Computed values

We ran DD-r2SCAN on a P_C-C_i pair in 4H-SiC (quasi-cubic (k) C site, total magnetic moment 0 μB for q = +3 and 1 μB for q = +2, metastable configuration for q = +3) (remark: it has rearranged away from the named sites; the pair isn't bound at some charges; such values missed their lab check) and found that its relaxation energy (charge +3, from the geometry of charge +2) is 0.74 eV and its relaxation energy (charge +2, from the geometry of charge +3) is 0.77 eV. When amorphous W36Si14N50 with one W atom replaced by Zn (averaged over sites) is calculated with PBEsol on r2SCAN geometries (remark: not checked against measurements; a learned potential made the glass; the glass settled further at some sites; only 2 sites gave a value; sites were chosen for an easy hop of the host's atom), the barrier to hop into a neighbouring W vacancy is 0.54 eV. We ran rev-vdW-DF2 on the band of the O-H stretch of hydrogen-bonded OH bonded to two Hf (3 modes per cell) at the reacting site before the step O-H* + TiCl4 → O-TiCl3* + HCl on hydroxylated monoclinic HfO2(-111) with terminal and bridging OH densities of 2.3 and 2.3 nm⁻² respectively (1.3 nm² per periodic cell) (remark: not checked against measurements) and found that its infrared intensity (per cell, field normal to the surface) is 110 km/mol. When the etch step (*Ge)SiH2F + HF(g) → *GeH + SiH2F2(g) (HF breaking the last Si-Ge back bond) on H/Ge(111) at a coverage of one H on every top-layer Ge atom (A_cell = 1.25 nm²) is calculated with HSE06-D3(BJ)//r2SCAN+rVV10 (remark: not checked against measurements), the adsorption energy before reaction (negative if bound) is -0.28 eV, the reaction energy (from the separated reactants to the separated products) is -0.92 eV, the reaction energy (from the separated reactants to the adsorbed products, before desorption) is -1.08 eV and the desorption energy of the gaseous product is 0.16 eV. We ran PBEsol on r2SCAN geometries on the point defect Sb_Si in orthorhombic TiSi2 (titanium silicide) (space group Fddd, #70) (Δμ_i ≤ 0 and vacancy E_f ≥ 0 as the only bounds on the rich limits, no limits from other compounds) (remark: not checked against measurements) and found that its solution energy (Ti-rich, Sb from bulk Sb) is 0.12 eV and its solution energy (Si-rich, Sb from bulk Sb) is 1.12 eV. We ran PBEsol ΔSCF on r2SCAN+rVV10 geometries on a Cl atom (bonded to P and In of the surface) of reacted ClF3 (split into Cl (on In and P), 2 × F (on In) and F (on P)) on clean InP(110) surface (0.68 nm⁻² coverage) (remark: not checked against measurements; other products may be lower) and found that its core-level Cl 2p3/2 binding-energy shift (relative to Cl bonded to 3 F in gaseous ClF3) is -7.76 eV. We ran ωB97X-D3(BJ) on the gas-phase reaction of CuCl with HBr giving the oxidative-addition product CuHBrCl (remark: a species has a lower, rearranged form; a species is a high-lying triplet, not what would really form) and found that its Br-H distance (broken bond, in the product) is 3.18 Å, its Br-H Mayer bond order (broken bond, in the product) is 0.03, its Cu-Br distance (new bond in the product) is 2.37 Å, its Cu-Br Mayer bond order (new bond in the product) is 0.60, its Cu-H distance (new bond in the product) is 1.49 Å and its Cu-H Mayer bond order (new bond in the product) is 0.88. When the aqueous cleavage of the Si-O bond of Si(OSiH3)(CH3)2-OSiH3 (a cluster model of a low-k organosilicate) by HF with HCl (3 further explicit waters, etchant at 1 mol/L, its parts already together, an alternative to the lowest path found, direct path with no adduct) is calculated with r2SCAN-D4/SMD//B3LYP-D4 (remark: this method missed its lab check), the Gibbs energy barrier at 25 °C (largest rise from the reactants or any minimum reached first) is 78.5 kJ/mol. When H transfer to the surface (Si3H8* → SiH3SiHSiH3* + H*) on the Si-terminated (112) slab of tetragonal WSi2 with a preadsorbed O layer of 12.9 atoms nm⁻² (slab cell with a surface area of 1.24 nm²) is calculated with harmonic transition-state theory on optB88-vdW//rev-vdW-DF2 (remark: the same calculation in rev-vdW-DF2 missed its lab check on clean surfaces' barriers; the surface itself rearranges; may include a further rebuilding of the surface), the log10 of the backward rate constant in s⁻¹ (300 °C, per site at unit coverages) is -0.8 and the log10 of the reaction probability per collision from the gas (300 °C, if the layer doesn't block it) is -9.1. When cubic Ni-Al compound Ni3Al (space group Pm-3m, #221) (L12-ordered, fully relaxed [111] tensile test) is calculated with PBEsol (remark: past the first instability in PBEsol), the strain energy (at 12.5% tensile strain) is 143.6 meV/atom, the strain energy (at 15% tensile strain) is 194.6 meV/atom, the strain energy (at 17.5% tensile strain) is 249.2 meV/atom, the strain energy (at 20% tensile strain) is 306.3 meV/atom, the strain energy (at 22.5% tensile strain) is 365.1 meV/atom and the strain energy (at 25% tensile strain) is 424.5 meV/atom. When a F_O-H_i pair in alpha-Al2O3 (space group R-3c, #167) (spin state with total moment 1 μB for defect charge +1 and 0 μB for defect charge 0) is calculated with DD-r2SCAN (remark: one charge is never the lowest (negative U)), the transition level above valence band (+1/0) is 5.11 eV and the transition level below conduction band (+1/0) is 5.04 eV. When a surface Zr atom (bonded to 6 O, and to O of the adsorbate; 1.2 Å below the adsorbate-free surface's top heavy atom) beside intact adsorbed benzaldehyde on hydroxylated monoclinic ZrO2(-111), with 4.5 bridging OH per nm² (coverage 0.75 per nm²) is calculated with r2SCAN on r2SCAN+rVV10 geometries (remark: a bond of the surface opens), the Bader charge of Zr (ground state) is 2.70 e and the Bader charge of Zr (with the core hole, counting its charge) is 2.74 e. When a freestanding nanowire (growth direction [0001], diameter 0.79 nm) of hexagonal Ti (space group P6_3/mmc, #194) (13 atoms/cell) is calculated with PBEsol on rescaled r2SCAN geometries (remark: partly reconstructed from the ideal cut; a lower magnetic state may have been missed), the largest atomic magnetic moment is 0.97 μB, the lowest atomic magnetic moment (negative if opposed to the largest) is -0.62 μB and the net sum of the atomic magnetic moments (per 13-atom cell) is 0.95 μB. We ran DD-r2SCAN on a Si_Ga-Zn_Ga pair in monoclinic InGaZnO4 (indium gallium zinc oxide) (space group P2/m, #10) (ordered-cation model, N↑ − N↓ equivalent to 1 μB at q = +1 and 0 μB at q = 0) (remark: the carrier changes its orbital on the way; from an extrapolated curve; such barriers missed their lab check, and real ones can be far lower) and found that its classical capture barrier from the configuration-coordinate curves (hole capture at charge 0) is 0.00 eV. We ran PBEsol ΔSCF on r2SCAN+rVV10 geometries on an O atom (in ClMoO2; bonded to Mo, and to Si of the surface; one of 2 alike) of reacted MoO2Cl2 (split into ClMoO2 (on Si) and Cl (on Si)) on bare Si(111), with adatoms and rest atoms (2×2) (0.65 nm⁻² coverage) (remark: not checked against measurements; the real surface's full reconstruction is left out; other products may be lower; less sure, as electrons probably drifted into a level that the hole pulls down) and found that its core-level O 1s binding-energy shift (relative to O bonded to Mo in gaseous MoO2Cl2) is -2.71 eV. We ran HSE06//r2SCAN+rVV10 on fluorinated bixbyite Y2O3(111), with 3.1 bridging F per nm², after adsorbing 0.5 HF per nm² (1.94 nm² cell) and found that its shift of the vacuum level from the unmodified surface (against the potential deep in the slab) is -0.32 eV. When V_N near the Si3N4/GaN interface on the polar faces of GaN (interface 2, GaN (000-1) (N face)/amorphous Si3N4, d = 1.8 Å into the Si3N4, site bonded to 3 Si atoms) is calculated with HSE06 (remark: one site in one model; this method missed its lab check; includes rebonding), the vertical level above valence band of GaN (charge +2 to +1) is 3.17 eV, the relaxation energy after the vertical transition (charge +2 to +1) is 1.55 eV, the vertical level above valence band of GaN (charge +1 to +2) is 0.35 eV, the relaxation energy after the vertical transition (charge +1 to +2) is 1.27 eV and the mass-weighted displacement ΔQ between the charge states (+2/+1) is 11.8 amu^½ Å. We ran HSE06 on r2SCAN geometries on an O atom (bonded to 1 In and 2 Ga; 2.96 Å from the defect) at an O vacancy holding one H (charge +1; as H on metal; the missing O was bonded to 1 In and 2 Ga; nearest metals Ga at 1.9 Å, In at 2.2 Å, Ga at 2.4 Å, Ga at 2.9 Å and Ga at 3.5 Å) in amorphous In-Ga oxide (In:Ga = 1:1) (remark: such values missed their lab check; a learned potential made the glass) and found that its quadrupole coupling C_Q of ¹⁷O is 5.46 MHz. We ran DD-r2SCAN on the point defect Ge_La in A-type La2O3 (spin state with total moment 1 μB for defect charge 0 and 0 μB for defect charge -1, metastable form of the defect at charge 0) (remark: one charge is never the lowest (negative U); such values missed their lab check) and found that its relaxation energy (charge 0, from the geometry of charge -1) is 1.30 eV, its Huang Rhys factor (charge 0, from the geometry of charge -1) is 35, its effective phonon energy (charge 0, along the 0/-1 configuration coordinate) is 33 meV, its relaxation energy (charge -1, from the geometry of charge 0) is 1.37 eV, its Huang Rhys factor (charge -1, from the geometry of charge 0) is 38 and its effective phonon energy (charge -1, along the 0/-1 configuration coordinate) is 32 meV. We ran r2SCAN with semicore states on a Zn atom (bonded to 4 O at 1.91 to 2.23 Å) in amorphous oxide of Ga and Zn in the atomic ratio 1:5 (quenched structure 4, no defects) (remark: such values missed their lab check; a learned potential made the glass) and found that its quadrupole coupling C_Q of ⁶⁷Zn is 30.8 MHz. When Co(tmeda)Cl2 + Cl → Co(CH3N(CH2)CH2CH2N(CH3)CH3)Cl2 + HCl in the gas phase (tmeda: tetramethylethylenediamine) is calculated with ωB97M-V//ωB97X-D3(BJ) (remark: this method missed its lab check on transition metals' reaction enthalpies; spin-contaminated), the reaction enthalpy at 298 K is -66.4 kJ/mol, the Gibbs energy of reaction at 100 °C and 1 bar is -72.2 kJ/mol, the Gibbs energy of reaction at 200 °C and 1 bar is -74.0 kJ/mol, the Gibbs energy of reaction at 300 °C and 1 bar is -75.9 kJ/mol and the Gibbs energy of reaction at 400 °C and 1 bar is -77.7 kJ/mol. We ran r2SCAN+rVV10 on the etch step Cl2(g) → Cl (on 1 O and 1 Ti) + Cl (on 1 Ti), with the surface's Ti-O parted (Cl2 breaking its Cl-Cl bond) on clean (001) surface of anatase TiO2 (1.28 nm² slab cell) (remark: the saddle covers only a later part of the step; the surface is metastable, as it has a lower form) and found that its Cl-Cl distance at the transition state (a bond that the reaction breaks) is 2.45 Å and its lower bound on the transition state's imaginary frequency is 63 cm-1. When Hf0.5Zr0.5O2:(La,Ta) in the polar Pca2₁ phase, on 6.25% and 6.25% of cation sites respectively (Hf14Zr14La2Ta2O64 SQS (one configuration), (001) film strained biaxially by 0%, collective polarization reversal, o-t-o path) is calculated with LDA (remark: not checked against measurements), the energy of the reversed state relative to the start, with the dopants left in place is -7.3 meV per formula unit and the spontaneous polarization (half the charge switched along c) is 53.4 μC/cm². When the reaction B-N + HCl → B-Cl + H-N of one molecule with one B-N bond in amorphous BN with sp² bonding (breaking one 1.44 Å bond, chosen for its low saddle-point energy, between an attacked B with 3 N ligands and a leaving N linking 3 B at 106° and 112° to the bond) is calculated with r2SCAN+rVV10 (remark: this method missed its lab check on reaction energies; the glass is a bond-switching model), the reaction energy (from the free gas and the empty glass, negative if favourable) is -1.32 eV. We ran HSE06 on Ru on Ti's site in rhombohedral BaTiO3 (space group R3m) (with the pure elements as reservoirs) (remark: a hybrid suits this metal reservoir poorly; not checked against measurements) and found that its formation energy with Fermi level at valence band top (charge 0) is 6.83 eV, its formation energy with Fermi level at valence band top (charge -1) is 9.29 eV and its formation energy with Fermi level at valence band top (charge -2) is 12.13 eV. We ran PBEsol on diffusion of the interstitial H along the coincidence interface of Si-terminated NiSi2(111) with Si-terminated 3C-SiC(111) (domain-matched at 9:13 surface unit cells, 13.9° twist, SiC carrying strains of 2.9% and 2.9%) (remark: the same calculation in r2SCAN missed its lab check; an idealized interface; some host atoms leave their sites in the lowest form) and found that its segregation energy from the same defect in bulk NiSi2 (negative if bound) is -1.14 eV. When Be migration by the interstitial mechanism in cubic BAs (space group F-43m) (path: the lowest for long-range travel, charge +2) is calculated with PBEsol (remark: not checked against measurements), the migration barrier is 1.26 eV, the migration volume (positive if pressure raises the barrier) is 2.4 Å³, the slope of the migration barrier with tensile biaxial strain in the (001) plane is -32 meV/%, the slope of the migration barrier with tensile strain under uniaxial stress along [110] (minimum over orientations) is -25 meV/% and the slope of the migration barrier with tensile strain under uniaxial stress along [110] (maximum over orientations) is -6 meV/%. We ran r2SCAN on interstitial tin (Sn_i) diffusion in cubic Ni3Si (nickel silicide) (space group Pm-3m, #221) and found that its Bader charge of Sn (in the lowest state) is 0.68 e, its magnetic moment of Sn (in the lowest state) is 0 μB, its relaxation volume (in the lowest state) is 29.3 Å³, its shortest Sn-Ni distance (in the lowest state) is 2.53 Å and its shortest Sn-Si distance (in the lowest state) is 2.73 Å. When bond scission in adsorbed HfNBr yielding HfBr* + N* on the Hf/N termination of HfN(100) is calculated with harmonic transition-state theory on rev-vdW-DF2 (remark: this method missed its lab check on barriers), the log10 of the forward rate constant in s⁻¹ (200 °C) is -22.7, the log10 of the forward rate constant in s⁻¹ (300 °C) is -16.5, the log10 of the forward rate constant in s⁻¹ (400 °C) is -12.2 and the log10 of the backward rate constant in s⁻¹ (300 °C, per site at unit coverages) is 8.9. We ran transition-state theory on PBEsol with r2SCAN+rVV10's prefactor on a lone Sb ad-atom on Rh(100) (remark: the same calculation in r2SCAN+rVV10 missed its lab check on barriers; the prefactor is assumed, and may be tenfold off) and found that its rate per path of exchange with a surface atom (25 °C) is 1.1e-17 s⁻¹, its rate per path of exchange with a surface atom (100 °C) is 8.8e-12 s⁻¹, its rate per path of exchange with a surface atom (250 °C) is 4.8e-05 s⁻¹ and its rate per path of exchange with a surface atom (400 °C) is 0.26 s⁻¹. We ran rev-vdW-DF2 on InS/ZrSe2 bilayer with InS in the GaSe structure on top, antiparallel, AbC BaaB stacking (stacking sequence read from the bottom up, capital letters denote anions, lattice-matched by strain) (remark: not checked against measurements) and found that its valence band maximum relative to the vacuum above is -5.959 eV and its conduction band minimum relative to the vacuum above is -5.392 eV. We ran r2SCAN on C diffusion along the Σ13 (431)[-111] symmetric tilt grain boundary in bcc Mo (remark: this method missed its lab check) and found that its energy of the substitutional C above the most stable state of C there is 1.39 eV and its energy of the interstitial C above the most stable state of C there is 0.00 eV.